1. rutile-phase GeO2 (space group P42/mnm) with 2.08% of the Ge atoms replaced by Ce (7.5×10²⁰ cm⁻³), periodic array of neutral dopants, at the undoped r2SCAN lattice, site symmetry mmm, no spin-orbit coupling: LAK on r2SCAN geometries (remark: not checked against measurements; another form is close in energy, and other methods may prefer it) VBM energy of the doped crystal relative to the pristine VBM, after alignment at the host cores 0.008 eV, unfolded spectral weight of the valence band maximum 97 %, Ce contribution to the valence band maximum 0.0 %, ΔE_C on doping (host-core aligned) 0.138 eV, CBM spectral weight 94 %, Ce character at the bottom of the conduction band 0.1 %
2. BP (F-43m) at a substitutional C doping level of 6.7×10²⁰ cm⁻³ (B-site dopant fraction x = 1.56%), periodic array of neutral dopants, at the undoped r2SCAN lattice, no spin-orbit coupling: TASK on r2SCAN geometries (remark: not checked against measurements) VBM energy of the doped crystal relative to the pristine VBM, after alignment at the host cores -0.040 eV, unfolded spectral weight of the valence band maximum 99 %, C contribution to the valence band maximum 0.5 %, ΔE_C on doping (host-core aligned) -0.114 eV, CBM spectral weight 81 %, C character at the bottom of the conduction band 3.7 %
3. wurtzite CdS (P63mc) with I on 2.78% of the S sites (5.5×10²⁰ cm⁻³), periodic array of neutral dopants, at the undoped r2SCAN+rVV10 lattice, no spin-orbit coupling: r2SCAN meta-GGA (remark: not checked against measurements) VBM energy of the doped crystal relative to the pristine VBM, after alignment at the host cores -0.018 eV, unfolded spectral weight of the valence band maximum 96 %, I contribution to the valence band maximum 0.8 %, ΔE_C on doping (host-core aligned) -0.020 eV, CBM spectral weight 99 %, I character at the bottom of the conduction band 0.8 %
4. InGaZnO4 (R3m) containing 1.4×10²¹ cm⁻³ of Lu_Ga defects (11.1% of Ga sites), crystal with Ga and Zn in separate layers, periodic array of neutral dopants, at the undoped r2SCAN lattice, no spin-orbit coupling: HSE06 on r2SCAN geometries (remark: not checked against measurements) VBM energy of the doped crystal relative to the pristine VBM, after alignment at the host cores 0.010 eV, unfolded spectral weight of the valence band maximum 98 %, Lu contribution to the valence band maximum 0.3 %, ΔE_C on doping (host-core aligned) 0.110 eV, CBM spectral weight 97 %, Lu character at the bottom of the conduction band 1.5 %
5. 4H-SiC (P63mc) doped with 3.8×10²⁰ cm⁻³ In (0.781% of the C sublattice), periodic array of neutral dopants, site beside 4 Si (hexagonal), at the undoped r2SCAN lattice, site symmetry 3m, no spin-orbit coupling: LAK on r2SCAN geometries (remark: not checked against measurements; another form is close in energy, and other methods may prefer it) VBM energy of the doped crystal relative to the pristine VBM, after alignment at the host cores -0.041 eV, unfolded spectral weight of the valence band maximum 88 %, In contribution to the valence band maximum 0.2 %, difference in valence band edge energy between spin channels (minority minus majority) 0.004 eV, ΔE_C on doping (host-core aligned) -0.011 eV, CBM spectral weight 96 %
6. MgZnO2 (Pmc21) with Sn on 12.5% of the Mg sites (2.6×10²¹ cm⁻³), ordered alloy, periodic array of neutral dopants, at the undoped r2SCAN lattice, no spin-orbit coupling: TASK on r2SCAN geometries (remark: not checked against measurements; the host is distorted throughout the cell) VBM energy of the doped crystal relative to the pristine VBM, after alignment at the host cores -0.066 eV, unfolded spectral weight of the valence band maximum 81 %, Sn contribution to the valence band maximum 0.1 %
7. InSb (F-43m) at a substitutional Ge doping level of 9.0×10²⁰ cm⁻³ (Sb-site dopant fraction x = 6.25%), periodic array of neutral dopants, at the undoped r2SCAN+rVV10 lattice, no spin-orbit coupling: TASK on r2SCAN geometries (remark: not checked against measurements) VBM energy of the doped crystal relative to the pristine VBM, after alignment at the host cores 0.104 eV, unfolded spectral weight of the valence band maximum 99 %, Ge contribution to the valence band maximum 4.8 %, ΔE_C on doping (host-core aligned) 0.044 eV, CBM spectral weight 100 %, Ge character at the bottom of the conduction band 3.6 %
8. hexagonal SiC (4H, P6₃mc) with 3.0×10²¹ Ti atoms/cm³ occupying 6.25% of the C positions, periodic array of neutral dopants, site beside 4 Si (quasi-cubic), at the undoped r2SCAN lattice, site symmetry m, no spin-orbit coupling: HSE06 on r2SCAN geometries (remark: not checked against measurements; the structure may be peculiar to so small a cell) VBM energy of the doped crystal relative to the pristine VBM, after alignment at the host cores -0.278 eV, unfolded spectral weight of the valence band maximum 72 %, Ti contribution to the valence band maximum 2.6 %
9. α-phase Ga2O3 (space group R-3c) with 6.25% of the Ga atoms replaced by Hf (2.6×10²¹ cm⁻³), periodic array of neutral dopants, at the undoped r2SCAN lattice, no spin-orbit coupling: HSE06 on r2SCAN geometries (remark: not checked against measurements) VBM energy of the doped crystal relative to the pristine VBM, after alignment at the host cores -0.139 eV, unfolded spectral weight of the valence band maximum 93 %, Hf contribution to the valence band maximum 0.2 %, ΔE_C on doping (host-core aligned) -0.118 eV, CBM spectral weight 96 %, Hf character at the bottom of the conduction band 1.3 %
10. AlSb (F-43m) with Ge on 1.56% of the Al sites (2.7×10²⁰ cm⁻³), periodic array of neutral dopants, at the undoped r2SCAN+rVV10 lattice, no spin-orbit coupling: LAK on r2SCAN geometries (remark: not checked against measurements) VBM energy of the doped crystal relative to the pristine VBM, after alignment at the host cores -0.008 eV, unfolded spectral weight of the valence band maximum 100 %, Ge contribution to the valence band maximum 0.3 %, difference in valence band edge energy between spin channels (minority minus majority) 0.006 eV, ΔE_C on doping (host-core aligned) 0.012 eV, CBM spectral weight 88 %
11. cubic BN (F-43m) with Ge/(Ge+B) = 6.25% (5.3×10²¹ cm⁻³), periodic array of neutral dopants, at the undoped r2SCAN lattice, no spin-orbit coupling: r2SCAN meta-GGA (remark: not checked against measurements) VBM energy of the doped crystal relative to the pristine VBM, after alignment at the host cores -0.145 eV, unfolded spectral weight of the valence band maximum 96 %, Ge contribution to the valence band maximum 1.9 %, ΔE_C on doping (host-core aligned) -0.426 eV, CBM spectral weight 97 %, Ge character at the bottom of the conduction band 16 %
12. MgZnO2 (Pmc21) with Hf on 12.5% of the Mg sites (2.6×10²¹ cm⁻³), ordered alloy, periodic array of neutral dopants, at the undoped r2SCAN lattice, site symmetry m, no spin-orbit coupling: TASK on r2SCAN geometries (remark: not checked against measurements; the host is distorted throughout the cell) VBM energy of the doped crystal relative to the pristine VBM, after alignment at the host cores -0.207 eV, unfolded spectral weight of the valence band maximum 73 %, Hf contribution to the valence band maximum 0.3 %
13. 2H-MoSe2 (P63/mmc) with Ti on 4.17% of the Mo sites (6.7×10²⁰ cm⁻³), bulk layered crystal, periodic array of neutral dopants, at the undoped r2SCAN+rVV10 lattice, no spin-orbit coupling: r2SCAN on r2SCAN+rVV10 geometries (remark: not checked against measurements) VBM energy of the doped crystal relative to the pristine VBM, after alignment at the host cores 0.126 eV, unfolded spectral weight of the valence band maximum 87 %, Ti contribution to the valence band maximum 4.5 %, ΔE_C on doping (host-core aligned) 0.052 eV, CBM spectral weight 96 %, Ti character at the bottom of the conduction band 0.4 %
14. GaN (P63mc) with In on 6.25% of the Ga sites (2.7×10²¹ cm⁻³), periodic array of neutral dopants, at the undoped r2SCAN lattice, no spin-orbit coupling: TASK on r2SCAN geometries (remark: not checked against measurements) VBM energy of the doped crystal relative to the pristine VBM, after alignment at the host cores 0.072 eV, unfolded spectral weight of the valence band maximum 90 %, In contribution to the valence band maximum 4.4 %, ΔE_C on doping (host-core aligned) -0.084 eV, CBM spectral weight 99 %, In character at the bottom of the conduction band 4.1 %
15. InAs (F-43m) at a substitutional Hg doping level of 5.6×10²⁰ cm⁻³ (In-site dopant fraction x = 3.12%), periodic array of neutral dopants, at the undoped r2SCAN+rVV10 lattice, no spin-orbit coupling: r2SCAN meta-GGA (remark: not checked against measurements) VBM energy of the doped crystal relative to the pristine VBM, after alignment at the host cores 0.100 eV, unfolded spectral weight of the valence band maximum 95 %, Hg contribution to the valence band maximum 3.3 %, ΔE_C on doping (host-core aligned) 0.034 eV, CBM spectral weight 100 %, Hg character at the bottom of the conduction band 1.3 %
16. InAs (F-43m) with Cl on 3.12% of the As sites (5.6×10²⁰ cm⁻³), periodic array of neutral dopants, at the undoped r2SCAN+rVV10 lattice, site symmetry mm2, no spin-orbit coupling: r2SCAN meta-GGA (remark: not checked against measurements; the host is distorted throughout the cell) VBM energy of the doped crystal relative to the pristine VBM, after alignment at the host cores -0.065 eV, unfolded spectral weight of the valence band maximum 86 %, Cl contribution to the valence band maximum 0.6 %
17. substitutionally doped 2H-MoTe2 (P63/mmc, N on Te, site fraction 6.25%, N_N = 1.6×10²¹ cm⁻³), bulk layered crystal, periodic array of neutral dopants, at the undoped r2SCAN+rVV10 lattice, no spin-orbit coupling: TASK on r2SCAN+rVV10 geometries (remark: not checked against measurements) VBM energy of the doped crystal relative to the pristine VBM, after alignment at the host cores -0.299 eV, unfolded spectral weight of the valence band maximum 64 %, N contribution to the valence band maximum 1.7 %, ΔE_C on doping (host-core aligned) 0.166 eV, CBM spectral weight 74 %, N character at the bottom of the conduction band 0.4 %
18. wurtzite CdS (P63mc) with Ga on 2.78% of the Cd sites (5.5×10²⁰ cm⁻³), periodic array of neutral dopants, at the undoped r2SCAN+rVV10 lattice, no spin-orbit coupling: TASK on r2SCAN geometries (remark: not checked against measurements) VBM energy of the doped crystal relative to the pristine VBM, after alignment at the host cores -0.036 eV, unfolded spectral weight of the valence band maximum 94 %, Ga contribution to the valence band maximum 0.1 %, ΔE_C on doping (host-core aligned) -0.154 eV, CBM spectral weight 93 %, Ga character at the bottom of the conduction band 5.8 %
19. InAs (F-43m) at a substitutional Hg doping level of 2.8×10²⁰ cm⁻³ (In-site dopant fraction x = 1.56%), periodic array of neutral dopants, at the undoped r2SCAN+rVV10 lattice, no spin-orbit coupling: TASK on r2SCAN geometries (remark: not checked against measurements) VBM energy of the doped crystal relative to the pristine VBM, after alignment at the host cores 0.074 eV, unfolded spectral weight of the valence band maximum 92 %, Hg contribution to the valence band maximum 2.9 %, ΔE_C on doping (host-core aligned) 0.017 eV, CBM spectral weight 100 %, Hg character at the bottom of the conduction band 0.8 %
20. SnO2:Te (P42/mnm, 4.17% of the Sn sublattice, [Te] = 1.1×10²¹ cm⁻³), periodic array of neutral dopants, at the undoped r2SCAN lattice, no spin-orbit coupling: r2SCAN meta-GGA (remark: not checked against measurements) VBM energy of the doped crystal relative to the pristine VBM, after alignment at the host cores -0.025 eV, unfolded spectral weight of the valence band maximum 99 %, Te contribution to the valence band maximum 0.0 %
21. AlP (F-43m) at a substitutional C doping level of 7.6×10²⁰ cm⁻³ (Al-site dopant fraction x = 3.12%), periodic array of neutral dopants, at the undoped r2SCAN lattice, no spin-orbit coupling: TASK on r2SCAN geometries (remark: not checked against measurements) VBM energy of the doped crystal relative to the pristine VBM, after alignment at the host cores 0.046 eV, unfolded spectral weight of the valence band maximum 97 %, C contribution to the valence band maximum 0.4 %, difference in valence band edge energy between spin channels (minority minus majority) 0.018 eV, ΔE_C on doping (host-core aligned) 0.000 eV, CBM spectral weight 93 %
22. SiGe (F-43m) with S on 1.56% of the Ge sites (3.7×10²⁰ cm⁻³), ordered alloy, periodic array of neutral dopants, at the undoped r2SCAN lattice, site symmetry -43m, no spin-orbit coupling: r2SCAN meta-GGA (remark: not checked against measurements; another form is close in energy, and other methods may prefer it; its carriers are neither clearly free nor bound) VBM energy of the doped crystal relative to the pristine VBM, after alignment at the host cores -0.045 eV, unfolded spectral weight of the valence band maximum 97 %, S contribution to the valence band maximum 0.6 %
23. 2H-stacked WS2 (P63/mmc) in which selenium substitutes for 2.08% of the sulfur atoms (impurity density 7.7×10²⁰ cm⁻³), bulk layered crystal, periodic array of neutral dopants, at the undoped r2SCAN+rVV10 lattice, no spin-orbit coupling: r2SCAN on r2SCAN+rVV10 geometries (remark: not checked against measurements) VBM energy of the doped crystal relative to the pristine VBM, after alignment at the host cores -0.002 eV, unfolded spectral weight of the valence band maximum 100 %, Se contribution to the valence band maximum 0.5 %, ΔE_C on doping (host-core aligned) -0.010 eV, CBM spectral weight 100 %, Se character at the bottom of the conduction band 1.3 %
24. BP (F-43m) with Ge on 1.56% of the B sites (6.7×10²⁰ cm⁻³), periodic array of neutral dopants, at the undoped r2SCAN lattice, no spin-orbit coupling: LAK on r2SCAN geometries (remark: not checked against measurements) VBM energy of the doped crystal relative to the pristine VBM, after alignment at the host cores -0.016 eV, unfolded spectral weight of the valence band maximum 99 %, Ge contribution to the valence band maximum 0.9 %, ΔE_C on doping (host-core aligned) -0.074 eV, CBM spectral weight 97 %, Ge character at the bottom of the conduction band 2.8 %